Computed values

Calculations on an In atom (bonded to 6 O; 2.82 Å from the defect) at interstitial H (charge -1; as a hydroxyl; nearest metals In at 2.8 Å, In at 2.8 Å, In at 3.0 Å, In at 3.0 Å and In at 3.2 Å) in amorphous In-Ga oxide (In:Ga = 2:1) with r2SCAN meta-GGA (remark: not checked against measurements; a learned potential made the glass; metals trap two of the electrons, and in HSE06 such forms are almost never as stable as charge +1; includes a lasting rearrangement of the glass; without the cell's charged background, about 0.2 eV higher per unit of positive charge; with the core hole its sign may differ) yield an initial-state In 1s core-level binding energy shift relative to the In average in the defect-free film of -0.07 eV and an initial-state chemical shift of the In 1s XPS binding energy from the same atom's defect-free value of -0.27 eV. Calculations on an In atom (bonded to 5 O; 3.27 Å from the defect) at an O vacancy holding one H (charge -1; as H on metal; the missing O was bonded to 3 Ga; nearest metals Ga at 1.6 Å, Ga at 1.7 Å, Ga at 2.1 Å, Ga at 3.4 Å and Ga at 3.5 Å) in amorphous phase of In-Ga-Zn-O with 1:4:1 cation stoichiometry with r2SCAN meta-GGA (remark: not checked against measurements; a learned potential made the glass; metals trap two of the electrons, and in HSE06 such forms are almost never as stable as charge +1; without the cell's charged background, about 0.2 eV higher per unit of positive charge; with the core hole its sign may differ) yield an initial-state In 1s core-level binding energy shift relative to the In average in the defect-free film of 0.13 eV and an initial-state chemical shift of the In 1s XPS binding energy from the same atom's defect-free value of 0.09 eV.